Computed values

Lu2IrCo [P4/mmm]
functional: revTPSS
remark: doubtful: the cell may not be fully relaxed
formation energy: -0.66 eV atom⁻¹

Zr2CrAg [P4/mmm]
functional: MACE-MPA-0 (machine-learned potential)
remark: doubtful: it relaxed to a cell whose proportions differ from the given one's by over 8%
bulk modulus K: 91 GPa

tetragonal BaSrTi2O6 [#99], +0.8% biaxial strain parallel to (001)
functional: DFT (r2SCAN)
V/N: 12.5 Å³ per atom

CrRu2 [C2/m]
functional: DFT (r2SCAN)
V/N: 12.9 Å³ per atom

GaB3N2P2, free-standing 2D crystal, uniaxial strain of +2% in the sheet plane, transverse to the shortest primitive vector, no Poisson relaxation
functional: DFT (LDA)
remark: doubtful
ionisation energy: 5.40 eV

orthorhombic TiCr2B4 [#71]
functional: DFT-PBEsol
formation energy: -0.75 eV atom⁻¹

C31H27NO [P1]
functional: HSE06+D3(BJ)
theoretical band-gap energy: 2.69 eV

monoclinic C6HBr2N3O6 [#5], at a pressure of 1.5 GPa
functional: DD-RSH-CAM
theoretical smallest valence-to-conduction band gap at the same k-point: 4.742 eV

hexagonal diamond Si, under biaxial strain of -3.6% in the (11-20) plane, other dimensions fixed
functional: SCC-DFTB (tight binding)
strain energy: 42.61 meV/atom
avg. in-plane stress (+ = tension): -9.966 GPa

tetragonal V5Se4 [#87], +1.5% uniaxial deformation along [100]
functional: DFT-PBEsol
V/N: 15.5 Å³ per atom

TaRu2 [P6422]
functional: DFT (r2SCAN)
DOS within ~0.2 eV of E_F: 1.162 states/eV per atom

V2WSiGe5 [P1], -3.6% uniaxial strain along [010], other dimensions held
functional: DFT (r2SCAN)
theoretical band-gap energy: 0.00 eV

Ca2CdPBi [Cmc21]
functional: hybrid DFT (HSE06)
theoretical band-gap energy: 0.63 eV

triclinic C6H11NO2 [#2], +1.5% uniaxial deformation along [010], cell otherwise fixed
functional: r2SCAN+D3(BJ)-ATM
remark: doubtful: a label or description may not fit the structure that was computed
harmonic mean of the directional hole effective masses: 5.535 m_0
stress along the uniaxial loading direction (positive for tension): 0.381 GPa

orthorhombic BaSrZr2O6 [#38]
functional: MACE-MPA-0 (machine-learned potential)
V/N: 15.1 Å³ per atom

hexagonal Hf2Se [#194]
functional: hybrid DFT (HSE06)
formation energy: -0.96 eV atom⁻¹

orthorhombic Nb16CuPt [#65], +2.4% biaxial strain parallel to (010)
functional: hybrid DFT (HSE06)
theoretical band-gap energy: 0.00 eV

orthorhombic Li2MgI4 [#74]
functional: PET-MAD-S 1.6 (machine-learned potential)
bulk modulus K: 22 GPa

orthorhombic CsRbCd2SbAs [#38]
functional: SOGGA11
remark: doubtful: it includes the strain energy of another functional's geometry
energy relative to the Imm2 ordering: -1.416 meV/atom

hexagonal MgAl2P2 [#194]
functional: MACE-MPA-0 (machine-learned potential)
formation energy: -0.46 eV atom⁻¹

hexagonal Ti4AlSiC2 [#187]
functional: DFT (r2SCAN)
theoretical density: 4.205 g cm⁻³
average nearest-neighbor distance: 2.275 angstrom
lattice constant a: 3.051 angstrom
c lattice constant: 13.25 angstrom
Al-site bond length averaged over the 12 nearest neighbours: 2.964 angstrom

tetragonal Al4PAsSb2 [#121]
functional: GW (G₀W₀@HSE06)
theoretical band-gap energy: 1.77 eV

orthorhombic LaGeNO2 [#51]
functional: MACE-MPA-0 (machine-learned potential)
remark: without LO-TO splitting
ω_max(Γ): 864 cm-1

orthorhombic BeCu2SnSe4 [#39]
functional: PET-OMat-S (machine-learned potential)
bulk modulus K: 57 GPa